(101) surface of α-cristobalite SiO2 with 4.9 single Si-OH groups per nm², reaction O-H* + MoCl5 → O-MoCl4* + HCl at a full inhibitor layer of (dimethylamino)trimethylsilane (bound by SiMe3(NMe2) + H* → SiC3H9* + C2H7N; 2.5 per nm²), 1.63 nm² supercell by r2SCAN+rVV10 (remark: not checked against measurements) → transition-state energy relative to the separated reactants 1.33 eV, activation barrier relative to the adsorbed state 1.81 eV, ΔE‡ shift of the TS level by the inhibitor (inhibited − uninhibited, best site on each) 2.32 eV, E(adsorbed products) − E(separated reactants) 0.80 eV, overall reaction energy, separated reactants to separated products 0.43 eV
amorphous HfO2 with 6.7 OH per nm², (cyclopentadienyl)indium adsorbed on a full inhibitor layer of (dimethylamino)trimethylsilane (bound by SiMe3(NMe2) + H* → SiC3H9* + C2H7N; 2.5 per nm²), 1.19 nm² cell by transition-state theory on r2SCAN+rVV10 (remark: not checked against measurements; one patch of a glass that a learned potential made; with estimated vibrations) → Arrhenius E_des for intact molecular desorption at 250 °C 0.56 eV, log10 A (s⁻¹), molecular desorption, 250 °C 16.1, log10 k_des (k_des in s⁻¹) for desorption of the intact molecule at 150 °C 9.4, log10 k_des (k_des in s⁻¹) for desorption of the intact molecule at 250 °C 10.7, log10 k_des (k_des in s⁻¹) for desorption of the intact molecule at 350 °C 11.6
bare Cu(111), reaction C4H7O2* + H2O → nPrCOOH + OH* at a full inhibitor layer of butanoic acid (bound by nPrCOOH → C4H7O2* + ½ H2; 6.1 per nm²), 1.48 nm² cell by optB88-vdW//r2SCAN+rVV10 (remark: r2SCAN+rVV10 missed its lab check on layers' densities and losses; a higher saddle may lie on the way; a lower path may exist; includes a rearrangement of the surface) → activation barrier relative to the adsorbed state 1.18 eV
clean (100)-oriented TiN surface, bis(ethylcyclopentadienyl)ruthenium adsorbed on a full inhibitor layer of benzaldehyde (bound by benzaldehyde → benzaldehyde*; 2.2 per nm²), 1.78 nm² supercell by transition-state theory on optB88-vdW//r2SCAN+rVV10 (remark: not checked against measurements; with estimated vibrations) → Arrhenius E_des for intact molecular desorption at 250 °C 0.95 eV, log10 k_des (k_des in s⁻¹) for desorption of the intact molecule at 150 °C 6.9, log10 k_des (k_des in s⁻¹) for desorption of the intact molecule at 250 °C 9.1, log10 k_des (k_des in s⁻¹) for desorption of the intact molecule at 350 °C 10.6
0.25 ML O(hcp)/Ru(0001) in the (2×2) phase, tricarbonyl(trimethylenemethane)ruthenium adsorbed on a full inhibitor layer of (dimethylamino)trimethylsilane (bound by SiMe3(NMe2) → SiC3H9* + C2H6N*; 1.1 per nm²), less one molecule per cell,, 1.76 nm² supercell by transition-state theory on rev-vdW-DF2//r2SCAN+rVV10 (remark: not checked against measurements; with estimated vibrations) → Arrhenius E_des for intact molecular desorption at 250 °C 2.53 eV, log10 k_des (k_des in s⁻¹) for desorption of the intact molecule at 150 °C -9.4, log10 k_des (k_des in s⁻¹) for desorption of the intact molecule at 250 °C -3.7, log10 k_des (k_des in s⁻¹) for desorption of the intact molecule at 350 °C 0.2
β-Si3N4(0001) surface with OH and NH densities of 6.0 and 6.0 nm⁻², respectively, bis(ethylbenzene)molybdenum adsorbed, at a gas pressure of 10 Pa, in a 1.50 nm² simulation cell by transition-state theory on ωB97M-V//r2SCAN+rVV10 (remark: not checked against measurements; the slab has a lower form) → common logarithm of the fraction of sites occupied by the intact molecule at equilibrium at 250 °C, disregarding reactions -5.3
amorphous Al2O3 with 7.2 OH per nm², reaction C8H11O3Si* + H2 → C8H12O3Si + H* at a full inhibitor layer of trimethoxy(phenyl)silane (bound by SiPh(OMe)3 + H* → SiC8H11O2* + CH4O; 1.8 per nm²), 1.11 nm² cell, gas at 10 Pa by transition-state theory on optB88-vdW//r2SCAN+rVV10 (remark: r2SCAN+rVV10 missed its lab check on layers' densities and losses; crowded by its periodic images; one patch of a glass that a learned potential made; the slab has a lower form; with estimated vibrations) → activation energy of the reaction from the adsorbed state, from the local Arrhenius slope at 250 °C 1.87 eV, common logarithm of the forward reaction rate coefficient (per second, from the adsorbed state) at 250 °C -7.4, base-10 logarithm of the reactive sticking coefficient, 250 °C -27.6
bare cubic TaN(100), distorted, reaction MoO2(acac)2 → C10H13MoO6* + H* (by C-H scission, with the H going to the surface's N; MoO2(acac)2 = bis(acetylacetonato)dioxomolybdenum), 1.54 nm² supercell by RPBE//r2SCAN+rVV10 (remark: r2SCAN+rVV10 missed its lab check on barriers; crowded by its periodic images; its electronic state is in doubt; other bonds change too; the ideal slab's distortion is peculiar to this cell) → largest barrier from any local minimum along the path 1.39 eV
a-Ta2O5 (4.7 OH/nm²), H2O adsorbed on a full inhibitor layer of ethanol (bound by EtOH + OH* → C2H5O* + H2O; 4.7 per nm²), 1.27 nm² supercell by r2SCAN+rVV10 (remark: this method missed its lab check on layers' densities and losses; one patch of a glass that a learned potential made; the slab has a lower form) → E_ads of the molecule (negative = bound) -0.70 eV
bare (110) face of molybdenum, reaction MoF6 → MoF5* + F* at a full inhibitor layer of butanal (bound by butanal → C4H7O* + ½ H2; 5.9 per nm²), at a gas pressure of 10 Pa, in a 1.54 nm² simulation cell by transition-state theory on r2SCAN+rVV10 (remark: not checked against measurements; each molecule is taken to wait as the bound ion; from a constrained structure, not a true saddle; the adsorbed precursor is ionized, so this holds only at about one per cell; the inhibitors move aside, over an unknown barrier; the top may be a constrained point on the way into the layer; with estimated vibrations) → activation energy of the reaction from the adsorbed state, from the local Arrhenius slope at 400 °C 1.49 eV, log10(ν / s⁻¹) of the reaction out of the adsorbed state at 400 °C 12.2, common logarithm of the forward reaction rate coefficient (per second, from the adsorbed state) at 400 °C 1.0, log10 of the site-normalized forward reaction rate in s⁻¹ at 400 °C, treating the reaction as irreversible 0.9
2×1 reconstruction of the Si0.5Ge0.5 (100) surface terminated with one hydrogen per dimerized atom, reaction GeCl4 → GeCl3* + Cl* (opening one of the surface's Si-Ge bonds), 1.22 nm² supercell by r2SCAN+rVV10 (remark: one random arrangement of the alloy; other bonds change too) → length of the Ge-Ge bond formed in the reaction, product geometry 2.42 Å, length of the Cl-Si bond created by the reaction, measured in the product 2.18 Å
clean (110)-oriented NiAl surface, reaction Hf(NMe2)4 → Hf(NMe2)3* + NMe2* (Hf(NMe2)4 = tetrakis(dimethylamido)hafnium) at a full inhibitor layer of butanethiol (bound by BuSH → C4H9S* + ½ H2; 6.5 per nm²), 0.92 nm² supercell by optB88-vdW//r2SCAN+rVV10 (remark: not checked against measurements; a surface atom is drawn up, over an unknown barrier; an inhibitor lifts off the surface, over an unknown barrier; an unconfirmed saddle; includes a rearrangement of the surface) → transition-state energy relative to the separated reactants 0.78 eV, ΔE‡ shift of the TS level by the inhibitor (inhibited − uninhibited, best site on each) 2.38 eV
bare (110) face of tungsten, reaction C7H18NSi* → CH2* + C6H16NSi* at a full inhibitor layer of (diethylamino)trimethylsilane (bound by SiMe3(NEt2) → SiC7H18N* + ½ H2; 2.0 per nm²), 1.48 nm² supercell by rev-vdW-DF2//r2SCAN+rVV10 (remark: r2SCAN+rVV10 missed its lab check on layers' densities and losses) → activation energy (E_act) 0.06 eV
clean (100)-oriented TiC surface, reaction Hf(NMe2)4 → C8H23HfN4* + H* (by C-H scission; Hf(NMe2)4 = tetrakis(dimethylamido)hafnium) at a full inhibitor layer of butanethiol (bound by BuSH → C4H9S* + H*; 2.5 per nm²), 1.21 nm² supercell by r2SCAN+rVV10 (remark: not checked against measurements) → E(adsorbed products) − E(separated reactants) 0.03 eV
bare Mo(110) versus AlN(0001), with NH2 on three in four of the top Al atoms and NH3 on the rest, initial uptake of bis(ethylbenzene)molybdenum with no inhibitor, precursor at 10 Pa by transition-state theory on r2SCAN+rVV10 (no better than guessing on published processes) (remark: this method missed its lab check on sticking probabilities; first steps on ideal surfaces, not a film's selectivity; this approach missed its lab check on selectivity; uptake on AlN is rough; uptake on Mo(110) may be too high) → log10 uptake rate on Mo(110) minus log10 uptake rate on AlN at 150 °C 17.8, log10 uptake rate on Mo(110) minus log10 uptake rate on AlN at 250 °C 15.1, log10 uptake rate on Mo(110) minus log10 uptake rate on AlN at 350 °C 13.3
amorphous WO3 with 4.1 OH per nm² (a model of tungsten's native oxide), carrying the product of O-H* + Ru(EtCp)(dmpd) → O-Ru(EtCp)* + Hdmpd, reaction Ru(EtCp)* + H2 → RuH(EtCp)* + H* (with that H on an atom that held the fragment), 1.46 nm² supercell by r2SCAN+rVV10 (remark: one patch of a glass that a learned potential made; the precursor's own reaction is doubtful; the reference surface relaxed to a lower form) → Bader charge of the reacting O atom at the transition state -1.12 e, Bader charge of the reacting Ru atom at the transition state 0.82 e
a-TiO2 (4.1 OH/nm²), reaction O-H* + TiCl4 → O-TiCl3* + HCl at a full inhibitor layer of acetylacetone (enol) (bound by Hacac + OH* → C5H7O2* + H2O; 2.0 per nm²), at a gas pressure of 10 Pa, in a 1.46 nm² simulation cell by transition-state theory on rev-vdW-DF2//r2SCAN+rVV10 (remark: not checked against measurements; from a constrained structure, not a true saddle; one patch of a glass that a learned potential made; the products lie above the transition state; with estimated vibrations) → activation energy of the reaction from the adsorbed state, from the local Arrhenius slope at 250 °C 0.37 eV, common logarithm of the forward reaction rate coefficient (per second, from the adsorbed state) at 250 °C 9.5, base-10 logarithm of the reactive sticking coefficient, 250 °C -0.3
Cu2O(100) model of the Cu native oxide, with 5.6 bridging OH sites per nm², reaction O-[C4H12NSi]* + HfCl4 → O-HfCl3* + [C4H12NSi]Cl at a full inhibitor layer of bis(dimethylamino)dimethylsilane (bound by SiMe2(NMe2)2 + H* → SiC4H12N* + C2H7N; 1.4 per nm²), less one molecule per cell,, at a gas pressure of 10 Pa, in a 1.43 nm² simulation cell by transition-state theory on optB88-vdW//r2SCAN+rVV10 (remark: not checked against measurements; with estimated vibrations) → common logarithm of the forward reaction rate coefficient (per second, from the adsorbed state) at 250 °C -6.8